{"formula": "Ir7Ga", "sg": "Fm-3m", "xc": "DFT-PBEsol", "heat of formation [eV/atom]": -0.1}
{"formula": "TiAgCoCu", "sg": "Pmmm", "xc": "MACE-MPA-0 (machine-learned potential)", "remark": "doubtful: it relaxed to a cell whose proportions differ from the given one's by over 8%", "heat of formation [eV/atom]": 0.1}
{"formula": "LaPtSi2", "sg": "Cmcm", "xc": "DFT-PBEsol", "heat of formation [eV/atom]": -1.1}
{"formula": "Ag3RuF7", "sg": "Cm", "xc": "SevenNet-l3i5 (machine-learned potential)", "heat of formation [eV/atom]": -1.4}